Simulation summary

## Mg2 Pd3 Y1 [P4/mmm, tetragonal]
r2SCAN+D3(BJ) results
DOS within ~0.4 eV of E_F: 0.402 states/eV per atom

## NbRuFePt [Pmmm]
DFT-PBEsol results
DOS within ~0.4 eV of E_F: 0.864 states/eV per atom
electron spin polarization in an energy window around E_F: -17.95 %
largest atomic spin magnetic moment: 1.814 μ_B

## As4 P1 Se3 Y8 [R-3m, rhombohedral], neutral arsenic self-interstitial (As_i), 32-atom simulation cell
DFT-r2SCAN results
DOS within ~0.4 eV of E_F: 0.256 states/eV per atom

## MnFeBr4 [R-3m], S substituting for Br (next to 3 Mn), 1 in 16
rVV10 results
DOS within ~0.4 eV of E_F: 0.602 states/eV per atom
electron spin polarization in an energy window around E_F: -41.52 %
net μ_spin per cell: 35.16 μ_B
largest atomic spin magnetic moment: 4.487 μ_B

## C7 Hf3 Nb3 Ta1 [Cm, monoclinic], neutral carbon vacancy (V_C) (site 7 of 7), 42-atom simulation cell
DFT-r2SCAN results
DOS within ~0.4 eV of E_F: 0.253 states/eV per atom

## Mg5 N8 Ta3 [R-3m, rhombohedral]
AM05 results
DOS within ~0.4 eV of E_F: 0.152 states/eV per atom

## VCu5Al2 [Pmmm]
DFT-PBEsol results
DOS within ~0.4 eV of E_F: 0.420 states/eV per atom
largest atomic spin magnetic moment: 1.054 μ_B

## Cd2Zn3O5 [R-3m]
DFT-PBEsol results
DOS within ~0.4 eV of E_F: 0.207 states/eV per atom

## C2 Ta1 Zr2 [C2/c, monoclinic], neutral zirconium vacancy (V_Zr) (site 2 of 2), 30-atom simulation cell
DFT-HSE06 results
DOS within ~0.4 eV of E_F: 0.326 states/eV per atom

## Ir1 Ni1 Zr1 [Imma, orthorhombic]
DFT-PBEsol results
DOS within ~0.4 eV of E_F: 0.997 states/eV per atom

## Ti3CN2 [P21/m]
DFT-HSE06 results
DOS within ~0.4 eV of E_F: 0.281 states/eV per atom

## O6 Os1 Sr2 Ti1 [Fm-3m, cubic]
r2SCAN+D3(BJ) results
DOS within ~0.4 eV of E_F: 0.469 states/eV per atom